{"formula": "B1 P1 Si2", "sg": "I-42d", "xc": "r²SCAN", "energy of formation [eV/atom]": -0.21}
{"formula": "Cd4 Se5 Sn1", "sg": "C2/m", "case": "neutral Sn_Se defect (site 1 of 3), 30-atom host supercell, chemical potentials taken from the elemental phases", "xc": "PET-OMat-S (machine-learned potential)", "defect formation energy [eV]": 1.82}
{"formula": "Sr2CN2F2", "sg": "P-3m1", "case": "(11-20) surface, 10.0 Å film", "xc": "GGA-PBEsol", "surface energy [J/m2]": 0.57}
{"formula": "La1 O4 Ta1", "sg": "Cmc2_1", "case": "C_O defect (site 1 of 4), dopant: C, 6.25%", "xc": "r²SCAN", "net spin moment of the cell [μB]": 2, "largest spin moment on one atom [μB]": 1.068}
{"formula": "Co3PdN", "sg": "Pm-3m", "case": "neutral N vacancy, 40-atom cell", "xc": "HSE", "density of states within about 0.4 eV of the Fermi level [states/eV per atom]": 0.235, "spin polarisation near the Fermi level [%]": -37.13, "net spin moment of the cell [μB]": 50.19, "largest spin moment on one atom [μB]": 2.324}
{"formula": "Ni1 Ru1 Si3 W1", "sg": "R3m", "case": "(11-20) facet, 5.8 Å thick layer", "xc": "r²SCAN", "surface energy [J/m2]": 1.97}
{"formula": "Y3Ru2Ge4", "sg": "C2/m", "case": "(010) surface, 8.6 Å film", "xc": "r²SCAN", "work function [eV]": 3.88}
{"formula": "alpha-Li2O", "case": "Hg_Li defect, on 1 of 32 sublattice sites", "xc": "HSE", "lattice constant a [Å]": 4.665, "mean distance from the doped site to its 4 nearest neighbours [Å]": 2.346, "change in volume per atom [%]": 6.594}